Calculations on solute Nb atoms in purple plague (AuAl₂) in Fm3̄m (chemical-potential range limited by precipitation of the pure elements or by vacancies forming spontaneously, without other compounds as competing phases) with r2SCAN (remark: this method missed its lab check) yield a Q (V_Al mechanism, equilibrium, Au-rich, from the most stable site) of 2.22 eV and an equilibrium activation energy Q for diffusion via Al vacancies in the Al-rich limit, measured from its lowest-energy site of 2.95 eV.